Simulation summary

aqueous [Zr(NH3)(OH)4(H2O)] (distorted octahedral, singlet) was studied in ωB97M-V/SMD//B3LYP-D4 with no outer waters, where its Zr-NH3 bond order (Wiberg) equals 0.30, its smallest Zr–O(hydroxide) Wiberg bond index (WBI) equals 0.78, its largest Zr–hydroxide Wiberg bond order equals 0.81 and its Zr–OH2 Wiberg bond index equals 0.26.